First-principles data

Task: estimate the DFT (r2SCAN) result for the (0001) surface of CsC8 (P6222) (ending in half a plane of Cs over 8 C).
Answer: outer atoms move out from slab middle (Cs) -0.05 Å